First-principles data

crystal	system	method	remark	BDE at 0 K [eV]
the gas-phase dissociation Mo(CO)4(PF3) → Mo(CO)4 + PF3	-	ωB97M-V//ωB97X-D3(BJ)	not checked against measurements	1.48
gas-phase dissociation AlMe2(OiPr) → AlMe(OiPr) + CH3	-	ωB97M-V//ωB97X-D3(BJ)	not checked against measurements	3.64
cleavage of the Mg(OH)–Cl bond in gas-phase MgCl(OH)	-	CCSD(T)//ωB97X-D3(BJ)	not checked against measurements	4.80
gas-phase dissociation Cu(thd) → Cu + thd	thd: 2,2,6,6-tetramethyl-3,5-heptanedionato	ωB97M-V//ωB97X-D3(BJ)	not checked against measurements	3.46
cleavage of the Hf(OH)3–F bond in gas-phase HfF(OH)3	-	r2SCAN-D4//ωB97X-D3(BJ)	not checked against measurements	6.88
the gas-phase dissociation SnMeCl2 → SnCl2 + CH3	-	PBE0-D3(BJ)//ωB97X-D3(BJ)	not checked against measurements	0.99
the gas-phase dissociation BBrI2 → BI2 + Br	-	PBE0-D3(BJ)//ωB97X-D3(BJ)	not checked against measurements	4.13
gas-phase dissociation In(NMe2)3 → In(NMe2)2 + NMe2	-	r2SCAN-D4//ωB97X-D3(BJ)	not checked against measurements	1.89
gas-phase dissociation PH(tBu) → P(tBu) + H	-	ωB97M-V//ωB97X-D3(BJ)	not checked against measurements	3.28
loss of NH2 from SnF(NH2) to give SnF in the gas phase	-	CCSD(T)//ωB97X-D3(BJ)	not checked against measurements	3.37
the gas-phase dissociation ZnH(NMe2) → ZnH + NMe2	-	ωB97M-V//ωB97X-D3(BJ)	not checked against measurements	2.95
the gas-phase dissociation TeMe(SMe) → TeMe + SMe	-	r2SCAN-D4//ωB97X-D3(BJ)	not checked against measurements	2.09
gas-phase dissociation Ir(allyl)(CO)2 → Ir(CO)2 + allyl	-	B2GP-PLYP-D3(BJ)//ωB97X-D3(BJ)	not checked against measurements	3.66
the gas-phase dissociation SnMe(OH) → Sn(OH) + CH3	-	PBE0-D3(BJ)//ωB97X-D3(BJ)	not checked against measurements	2.40
cleavage of the CClBrI–I bond in gas-phase CClBrI2	-	CCSD(T)//ωB97X-D3(BJ)	not checked against measurements	1.61
gas-phase dissociation n-C6H14 → nBu + C2H5	parent molecule: hexane	CCSD(T)//ωB97X-D3(BJ)	not checked against measurements	3.74